DFT results

Sb substituting for Zn (site 3 of 7) in MgZn<sub>7</sub>S<sub>7</sub>Te (space group P1, No. 1) (1 in 14) was studied in HSE06 hybrid DFT, where its calculated largest energy gap near the Fermi level equals 1.359 eV and its calculated gap between the highest occupied and lowest unoccupied levels equals 0.000 eV.
In<sub>7</sub>GaTe<sub>3</sub>Se<sub>5</sub> (space group P3m1, No. 156) was studied in HSE06+D3(BJ), where its calculated largest energy gap near the Fermi level equals 0.675 eV and its calculated gap between the highest occupied and lowest unoccupied levels equals 0.675 eV.
RbZn<sub>4</sub>P<sub>3</sub> (space group R-3m, No. 166) was studied in HSE06 hybrid DFT, where its calculated largest energy gap near the Fermi level equals 1.175 eV and its calculated gap between the highest occupied and lowest unoccupied levels equals 1.175 eV.
The neutral Te self-interstitial in Li<sub>2</sub>YBiTe<sub>4</sub> (space group P2/m, No. 10) (32-atom cell) was studied in TPSSh, where its calculated largest energy gap near the Fermi level equals 1.340 eV and its calculated gap between the highest occupied and lowest unoccupied levels equals 1.340 eV.
Within HSE06 hybrid DFT, Se substituting for O in cubic spinel ZnGa<sub>2</sub>O<sub>4</sub> (1 in 16) is found to have a calculated largest energy gap near the Fermi level of 2.475 eV and a calculated gap between the highest occupied and lowest unoccupied levels of 2.475 eV.
Within HSE06 hybrid DFT, a neutral Ga vacancy (site 4 of 6) in Ga6PAs4Sb (space group Pmm2) (24-atom cell) is found to have a calculated largest energy gap near the Fermi level of 0.739 eV and a calculated gap between the highest occupied and lowest unoccupied levels of 0.000 eV.
Within HSE06 hybrid DFT, a neutral P-site vacancy (next to 1 Al and 3 In) in In<sub>4</sub>Ga<sub>3</sub>AlP<sub>8</sub> (space group Cm, No. 8) (32-atom cell) (remark: doubtful) is found to have a calculated largest energy gap near the Fermi level of 0.718 eV, a total magnetic moment per cell of 0.000 μB and a maximum local spin moment of 0.000 μB.
Within HSE06 hybrid DFT, a neutral Sc-site vacancy in rhombohedral ScF<sub>3</sub> (space group R-3c, No. 167) (32-atom cell) is found to have a calculated largest energy gap near the Fermi level of 3.884 eV, a calculated gap between the highest occupied and lowest unoccupied levels of 3.339 eV, a total magnetic moment per cell of 3 μB and a maximum local spin moment of 0.886 μB.
Neutral Xe at an interstitial site in CsGdZnTe<sub>3</sub> (space group Cmcm, No. 63) (36-atom cell) was studied in r2SCAN0, where its calculated largest energy gap near the Fermi level equals 2.804 eV, its calculated gap between the highest occupied and lowest unoccupied levels equals 2.804 eV, its total magnetic moment per cell equals 42 μB and its maximum local spin moment equals 6.851 μB. In the lab, undoped CsGdZnTe3 (orthorhombic, Cmcm) shows a band gap of 2.12 eV (approximate).
Within HSE06+D3(BJ), In<sub>4</sub>Ga<sub>2</sub>Se<sub>5</sub>S (space group P3m1, No. 156) is found to have a calculated largest energy gap near the Fermi level of 1.236 eV and a calculated gap between the highest occupied and lowest unoccupied levels of 1.236 eV.
Within HSEsol, a two-dimensional (2D) nanosheet of Pt<sub>2</sub>SSe<sub>3</sub> is found to have a calculated largest energy gap near the Fermi level of 1.993 eV and a calculated gap between the highest occupied and lowest unoccupied levels of 1.993 eV.
stannite Cu2ZnGeS4 (space group I-42m) was studied in MN12-SX, where its calculated largest energy gap near the Fermi level equals 1.455 eV and its calculated gap between the highest occupied and lowest unoccupied levels equals 1.455 eV. When Cu2ZnGeS4 (I-42m) is measured, the band gap is 2.25 eV (stannite, 300 K, direct).